compound; space group; functional; average DOS within approximately ±0.2 eV of the Fermi level [states/eV per atom]; mean Fermi velocity ⟨vF⟩ [10⁵ m/s]
NbW₂Mo; F4̄3m; r2SCAN; 0.420; 7.858